Simulation summary

gaseous CoH, name: cobalt monohydride by ωB97M-V//ωB97X-D3(BJ) (remark: a ground state's spin is unsure) => Co 4s share of the extra electron's orbital in the relaxed anion 43 %, H 1s share of the extra electron's orbital in the relaxed anion 24 %, share of the extra electron's orbital in the relaxed anion that lies outside the free atoms' occupied shells 30 %, root-mean-square radius of the extra electron's orbital in the relaxed anion 2.4 Å
gaseous Co(tBu-dad), name: (1,4-di-tert-butyl-1,4-diazabutadiene)cobalt by ωB97M-V//ωB97X-D3(BJ) (remark: a ground state's spin is unsure) => Co 4s share of the extra electron's orbital in the relaxed anion 60 %, N 2p share of the extra electron's orbital in the relaxed anion 5 %, N 2s share of the extra electron's orbital in the relaxed anion 4 %, share of the extra electron's orbital in the relaxed anion that lies outside the free atoms' occupied shells 25 %, root-mean-square radius of the extra electron's orbital in the relaxed anion 2.1 Å
gaseous CoBr, name: cobalt monobromide by ωB97M-V//ωB97X-D3(BJ) (remark: a ground state's spin is unsure) => Co 4s share of the extra electron's orbital in the relaxed anion 70 %, Br 4p share of the extra electron's orbital in the relaxed anion 12 %, share of the extra electron's orbital in the relaxed anion that lies outside the free atoms' occupied shells 14 %, root-mean-square radius of the extra electron's orbital in the relaxed anion 2.2 Å
gaseous CoCp, name: (cyclopentadienyl)cobalt by ωB97M-V//ωB97X-D3(BJ) (remark: a structure keeps a stray imaginary mode) => Co 4s share of the extra electron's orbital in the relaxed anion 72 %, share of the extra electron's orbital in the relaxed anion that lies outside the free atoms' occupied shells 25 %, root-mean-square radius of the extra electron's orbital in the relaxed anion 2.4 Å
gaseous CoS, name: cobalt monosulfide by ωB97M-V//ωB97X-D3(BJ) (remark: a ground state's spin is unsure) => Co 4s share of the extra electron's orbital in the relaxed anion 55 %, S 3p share of the extra electron's orbital in the relaxed anion 18 %, share of the extra electron's orbital in the relaxed anion that lies outside the free atoms' occupied shells 21 %, root-mean-square radius of the extra electron's orbital in the relaxed anion 2.1 Å